DFT results

Pd<sub>4</sub>Sc<sub>2</sub>CaGe<sub>4</sub> (space group Immm, No. 71) by r²SCAN => principal EFG component V<sub>zz</sub> at the Ca site -0.68 ×10²¹ V/m², calcium electric field gradient (EFG) asymmetry parameter 0.55, absolute value of eQV_zz/h at the calcium nucleus 0.673 MHz, highest nuclear quadrupole resonance frequency of calcium 0.140 MHz, principal EFG component V<sub>zz</sub> at the Sc site -0.93 ×10²¹ V/m², scandium electric field gradient (EFG) asymmetry parameter 0.98